Calculated properties

* Si(100) 2×1 with both atoms of every dimer bearing one F, etch step F(g) → F (on its neighbour Si), with the surface's Si-Si parted (the first reaction of F• near the Si-Si dimer bond of (*O)(*Si)(*SiF)SiF; O inserted in one of its back bonds), 1.18 nm² slab cell: RPBE//r2SCAN+rVV10 (remark: not checked against measurements; its electronic state is in doubt) ΔE from the separated reactants to the product -3.34 eV